First-principles data

Compound  Symmetry  System  Theory  Result  experiment
chalcopyrite CuInS2  I-42d  (110) surface, 5.8 Å film  GGA-PBEsol  conduction band minimum below the vacuum level 4.34 eV  CuInS2 (chalcopyrite, I-42d): electron affinity = 4.04 eV
FeCoPtNi  R3m, rhombohedral  -  EAM (force field)  V/N 12.0 Å^3/atom  -
SrCd2Sb2  C2/m, monoclinic  -  r²SCAN  a-axis length 8.226 Å; b lattice parameter 4.751 Å; unit-cell parameter c 7.881 Å; ρ 5.995 g cm⁻³; average distance from each atom to its closest neighbor 2.991 Å; average distance d_avg from Sr to the 6 nearest atoms 3.385 Å  -
CsAgO  I4/mmm, tetragonal  phosphorus replacing oxygen (P_O), 1 in every 12 substituted  GGA-PBEsol  cell spin magnetic moment 0.999 μ_B; maximum local spin moment 0.270 μ_B  -